At the r2SCAN+U level, MgMn$_{2}$F$_{6}$ (P4$_{2}$/mnm) shows a ρ of 3.70 g/cm³ and a formation energy with respect to competing phases of 6 meV per atom. At the r²SCAN level, LiHgO (I4/mmm) shows a total magnetic moment per atom of 0.00 μB per atom. According to r2SCAN+rVV10, RuSnSi$_{2}$As$_{5}$ (P$\bar{1}$) has a formation enthalpy of -0.06 eV per atom. According to r2SCAN+U, Cu5Cr2TiO8 (C2/m) has a volume of 11.2 A^3/atom. At the r2SCAN+rVV10 level, TaO2 (P21/c) shows a formation enthalpy of -2.90 eV per atom. At the r²SCAN level, the L10-ordered MnGa (110) surface shows a surface formation energy of 1.31 J/m². At the HSEsol level, Ag$_{2}$CdSnTe$_{2}$Se$_{2}$ (Fmm2) shows a computed min. direct gap of 0.38 eV, a ρ of 5.99 g/cm³ and a formation energy with respect to competing phases of 16 meV per atom. According to r²SCAN, Ba$_{5}$B$_{29}$O$_{4}$ (P2$_{1}$/c) has a ρ of 4.32 g/cm³, a formation energy with respect to competing phases of 9 meV per atom and a cohesive energy E$_{c}$ of 6.20 eV per atom. At the r2SCAN+U+rVV10 level, Bi2FeO5 (P21) shows a ρ of 8.74 g/cm³ and a formation energy with respect to competing phases of 45 meV per atom. At the r²SCAN level, the TiV$_{2}$Co$_{9}$ (0001) surface (P$\bar{3}$m1) shows a surface formation energy of 2.41 J/m². According to r²SCAN, CaCuMgVSe$_{4}$ (P2$_{1}$/m) has a ρ of 4.84 g/cm³, a formation energy with respect to competing phases of 75 meV per atom, a cohesive energy E$_{c}$ of 4.06 eV per atom and a N(E$_{F}$) of 0.07 per eV per atom. At the r2SCAN+rVV10 level, HgCd$_{2}$BeTe$_{4}$ (Pmn2$_{1}$) shows a ρ of 6.32 g/cm³, a formation energy with respect to competing phases of 16 meV per atom and a cohesive energy E$_{c}$ of 2.56 eV per atom.